Calculated properties

tetragonal BaFeO2 (space group P4/mmm, No. 123); DFT (r2SCAN); magnetization M: 0.00 Bohr magnetons per atom
monoclinic SrMoS4 (space group C2/m, No. 12); vdW-DF3-opt2; volume per atom: 26.8 Å3/atom
monoclinic ZnBeAlPN4 (space group Pc, No. 7); DFT (r2SCAN); E_f: -1.07 eV per atom
monoclinic cupric bisulfate (space group P2_1/c, No. 14); r2SCAN+U+rVV10 (remark: the magnetic order is undecided); ferromagnetic stabilization energy relative to the lowest competing magnetic order: 0.0 meV per magnetic atom
rhombohedral InHf4S8 (space group R-3m, No. 166); DFT (r2SCAN); G: 20 GPa; Young's modulus: 47 GPa
2H-molybdenum(IV) selenide; r2SCAN+rVV10; volume per atom: 20.7 Å3/atom
rhombohedral Y2Te2S (space group R-3m, No. 166), elements: metals; DFT (r2SCAN) (remark: another defect is cheaper); formation energy E_f of the most favorable swap defect between two different elements: 5.46 eV
Er2NiRuSn2SiTe (space group P4/nmm); DFT (r2SCAN); energy relative to competing phases: 32 meV per atom